Simulation summary

compound, system, functional, remark, "energy of the transition state less that on the clean surface, both relative to the gas [eV]"
reaction Ru(C2H5)Cp(CO)2* → Ru(cyclo[CCHCHCHCH])(C2H5)(CO)2* + H* on Ru(10-15) precovered with 4.1 C2H5 per nm², 1.69 nm² of surface per periodic cell, RPBE//rev-vdW-DF2, "the barrier may be far too high, as the path may not begin at the reactant's lowest pose; it binds differently on the clean surface", 2.90
elementary step Ir(acac)(CO)2* → Ir(acac)(CO)* + CO* on the iridium (111) surface predosed with 11.2 Al per nm², "1.61 nm² cell, acac: acetylacetonate", RPBE//rev-vdW-DF2, "the surface itself rearranges; the search may have missed a lower arrangement of the layer; a lower path, on which other bonds change too, may exist; DFT didn't follow the whole path; it binds differently on the clean surface", -1.14
elementary step Rh(hfac)(CO)2* → Rh(CF3C(O)CC(CF3)O)(CO)2* + H* on Al-precovered Rh(111) (11.4 Al/nm²), "1.57 nm² cell, hfac: hexafluoroacetylacetonate", rev-vdW-DF2, "this method missed its lab check on clean surfaces' barriers; the layer has a lower arrangement that the search missed; the surface itself rearranges; the layer rearranges into a higher form than its reference, and a lower one may exist; the search may have missed a lower arrangement of the layer; it binds differently on the clean surface", -1.13